{"compound": "reaction RuCp2* → Ru(cyclo[CCHCHCHCH])(Cp)* + H* on Ru(0001) precovered with 1.3 (Cp) per nm²", "system": "1.59 nm² surface supercell", "method": "rev-vdW-DF2", "remark": "this method missed its lab check on clean surfaces' barriers; it binds differently on the clean surface", "energy of the transition state less that on the clean surface, both relative to the gas [eV]": 0.26}
{"compound": "reaction Mo(C6H6)2* → Mo(cyclo[CCHCHCHCHCH])(C6H6)* + H* on Mo(110) precovered with 9.1 NH per nm²", "system": "1.75 nm² surface supercell", "method": "r2SCAN+rVV10//rev-vdW-DF2", "remark": "the same calculation in rev-vdW-DF2 missed its lab check on clean surfaces' barriers; the barrier may be too high, as the path starts above the reactants' lowest state; the layer rearranges into a higher form than its reference, and a lower one may exist", "energy of the transition state less that on the clean surface, both relative to the gas [eV]": 0.88}